DFT results

BaAu4In2 (I4/mcm) by r2SCAN → average atomic basin volume of barium from Bader analysis 28.1 Å^3, average atomic basin volume of gold from Bader analysis 23.9 Å^3, average atomic basin volume of indium from Bader analysis 20.3 Å^3
AcPdScSe3 (P2_1/m) by r2SCAN → average atomic basin volume of palladium from Bader analysis 19.4 Å^3, average atomic basin volume of scandium from Bader analysis 10.9 Å^3, average atomic basin volume of actinium from Bader analysis 24.5 Å^3, average atomic basin volume of selenium from Bader analysis 29.1 Å^3
ScZr3Rh4 (Pmmm) by r2SCAN → average atomic basin volume of scandium from Bader analysis 10.3 Å^3, average atomic basin volume of zirconium from Bader analysis 13.5 Å^3, average atomic basin volume of rhodium from Bader analysis 22.2 Å^3
Ba3Sr6Pt (R-3m) by r2SCAN → average atomic basin volume of barium from Bader analysis 64.7 Å^3, average atomic basin volume of strontium from Bader analysis 47.9 Å^3, average atomic basin volume of platinum from Bader analysis 68.2 Å^3
YMg2As2 (P-3m1) by r2SCAN → average atomic basin volume of yttrium from Bader analysis 17.2 Å^3, average atomic basin volume of magnesium from Bader analysis 6.5 Å^3, average atomic basin volume of arsenic from Bader analysis 40.5 Å^3
Ca3AgO4 (Pm-3m) by r2SCAN → average atomic basin volume of silver from Bader analysis 16.1 Å^3, average atomic basin volume of calcium from Bader analysis 11.3 Å^3, average atomic basin volume of oxygen from Bader analysis 14.2 Å^3
AcSbS3 (P2_1/m) by r2SCAN+rVV10 → average atomic basin volume of actinium from Bader analysis 24.6 Å^3, average atomic basin volume of antimony from Bader analysis 21.8 Å^3, average atomic basin volume of sulfur from Bader analysis 27.6 Å^3
Hf5GaSn3 (P63/mcm) by r2SCAN → average atomic basin volume of hafnium from Bader analysis 16.6 Å^3, average atomic basin volume of gallium from Bader analysis 20.2 Å^3, average atomic basin volume of tin from Bader analysis 27.6 Å^3
CaAgZn (C2/m) by r2SCAN → average atomic basin volume of calcium from Bader analysis 14.9 Å^3, average atomic basin volume of silver from Bader analysis 27.9 Å^3, average atomic basin volume of zinc from Bader analysis 22.6 Å^3
ordered BaTe0.75S0.25 (Pmmm) by r2SCAN+rVV10 → average atomic basin volume of barium from Bader analysis 29.4 Å^3, average atomic basin volume of tellurium from Bader analysis 54.6 Å^3, average atomic basin volume of sulfur from Bader analysis 43.1 Å^3
Pt2In14Ga3O8F15 (R-3) by r2SCAN → average atomic basin volume of platinum from Bader analysis 26.8 Å^3, average atomic basin volume of indium from Bader analysis 18.8 Å^3, average atomic basin volume of gallium from Bader analysis 8.0 Å^3, average atomic basin volume of oxygen from Bader analysis 13.6 Å^3, average atomic basin volume of fluorine from Bader analysis 14.5 Å^3
Ca3Zn2In2 (Cmmm) by r2SCAN → average atomic basin volume of calcium from Bader analysis 15.4 Å^3, average atomic basin volume of zinc from Bader analysis 24.8 Å^3, average atomic basin volume of indium from Bader analysis 41.2 Å^3
LaOs2Si2 (I4/mmm) by r2SCAN → average atomic basin volume of lanthanum from Bader analysis 20.0 Å^3, average atomic basin volume of osmium from Bader analysis 21.8 Å^3, average atomic basin volume of silicon from Bader analysis 13.1 Å^3
Rb7O2I3 (Cmmm) by r2SCAN+rVV10 → average atomic basin volume of rubidium from Bader analysis 29.2 Å^3, average atomic basin volume of oxygen from Bader analysis 20.8 Å^3, average atomic basin volume of iodine from Bader analysis 58.9 Å^3
rubidium tetrachloroaurate(III) (C2/c) by r2SCAN+rVV10 → average atomic basin volume of rubidium from Bader analysis 27.2 Å^3, average atomic basin volume of gold from Bader analysis 21.5 Å^3, average atomic basin volume of chlorine from Bader analysis 30.0 Å^3
Sc7CCl12 (R3) by r2SCAN → average atomic basin volume of scandium from Bader analysis 10.8 Å^3, average atomic basin volume of carbon from Bader analysis 18.9 Å^3, average atomic basin volume of chlorine from Bader analysis 28.0 Å^3
molybdenum(V) fluoride (C2/c) by r2SCAN+U+rVV10 → average atomic basin volume of molybdenum from Bader analysis 9.1 Å^3, average atomic basin volume of fluorine from Bader analysis 14.5 Å^3
antiperovskite Mg3AsN by r2SCAN → average atomic basin volume of magnesium from Bader analysis 5.6 Å^3, average atomic basin volume of arsenic from Bader analysis 38.3 Å^3, average atomic basin volume of nitrogen from Bader analysis 19.4 Å^3
chalcopyrite silver aluminum ditelluride by r2SCAN+rVV10 → average atomic basin volume of silver from Bader analysis 25.0 Å^3, average atomic basin volume of aluminum from Bader analysis 8.5 Å^3, average atomic basin volume of tellurium from Bader analysis 43.8 Å^3
Sn6AsTe3S2 (C2/m) by r2SCAN+rVV10 → average atomic basin volume of tin from Bader analysis 23.6 Å^3, average atomic basin volume of arsenic from Bader analysis 27.4 Å^3, average atomic basin volume of tellurium from Bader analysis 35.5 Å^3, average atomic basin volume of sulfur from Bader analysis 26.6 Å^3
CsRb3Mg2Sn2 (Pm) by r2SCAN → average atomic basin volume of cesium from Bader analysis 45.5 Å^3, average atomic basin volume of rubidium from Bader analysis 35.6 Å^3, average atomic basin volume of magnesium from Bader analysis 20.8 Å^3, average atomic basin volume of tin from Bader analysis 81.3 Å^3
Y6NiBi2 (P-62m) by r2SCAN+rVV10 → average atomic basin volume of yttrium from Bader analysis 20.9 Å^3, average atomic basin volume of nickel from Bader analysis 36.0 Å^3, average atomic basin volume of bismuth from Bader analysis 43.8 Å^3
CsCeHgTe3 (Cmcm) by r2SCAN+rVV10 → average atomic basin volume of cesium from Bader analysis 39.3 Å^3, average atomic basin volume of cerium from Bader analysis 22.5 Å^3, average atomic basin volume of mercury from Bader analysis 27.4 Å^3, average atomic basin volume of tellurium from Bader analysis 47.0 Å^3
Ni6Cu2Al (P4_2/mnm) by r2SCAN → average atomic basin volume of nickel from Bader analysis 11.6 Å^3, average atomic basin volume of copper from Bader analysis 11.4 Å^3, average atomic basin volume of aluminum from Bader analysis 5.2 Å^3
Hf6ZnSn2 (P-62m) by r2SCAN → average atomic basin volume of hafnium from Bader analysis 18.5 Å^3, average atomic basin volume of zinc from Bader analysis 21.2 Å^3, average atomic basin volume of tin from Bader analysis 29.4 Å^3
ordered TiNi2Ga0.5Al0.5 (P4/mmm) by r2SCAN → average atomic basin volume of titanium from Bader analysis 9.4 Å^3, average atomic basin volume of nickel from Bader analysis 15.1 Å^3, average atomic basin volume of gallium from Bader analysis 13.4 Å^3, average atomic basin volume of aluminum from Bader analysis 6.9 Å^3
Ca5LaPd6 (Cmmm) by r2SCAN → average atomic basin volume of calcium from Bader analysis 13.7 Å^3, average atomic basin volume of lanthanum from Bader analysis 21.2 Å^3, average atomic basin volume of palladium from Bader analysis 29.3 Å^3
HgC2NH8Br3 (P2_1/m) by r2SCAN+rVV10 → average atomic basin volume of nitrogen from Bader analysis 12.7 Å^3, average atomic basin volume of hydrogen from Bader analysis 5.4 Å^3, average atomic basin volume of mercury from Bader analysis 24.5 Å^3, average atomic basin volume of carbon from Bader analysis 9.1 Å^3, average atomic basin volume of bromine from Bader analysis 38.2 Å^3
CrV3S6 (P6_322) by r2SCAN → average atomic basin volume of chromium from Bader analysis 9.7 Å^3, average atomic basin volume of vanadium from Bader analysis 9.4 Å^3, average atomic basin volume of sulfur from Bader analysis 20.8 Å^3
Na2Ti2Bi2O (I4/mmm) by r2SCAN → average atomic basin volume of sodium from Bader analysis 10.0 Å^3, average atomic basin volume of titanium from Bader analysis 11.6 Å^3, average atomic basin volume of bismuth from Bader analysis 46.4 Å^3, average atomic basin volume of oxygen from Bader analysis 13.5 Å^3
ZnFe(O2)F5 (Imma) by r2SCAN+U → average atomic basin volume of zinc from Bader analysis 9.7 Å^3, average atomic basin volume of iron from Bader analysis 7.3 Å^3, average atomic basin volume of oxygen from Bader analysis 12.9 Å^3, average atomic basin volume of fluorine from Bader analysis 14.5 Å^3
WCr5 (Cmmm) by r2SCAN → average atomic basin volume of tungsten from Bader analysis 18.0 Å^3, average atomic basin volume of chromium from Bader analysis 12.3 Å^3